Computed values

crystal  space group  method  theoretical band gap [eV]
orthorhombic Y₂CoGe  Amm2  HSE06 hybrid DFT  0.0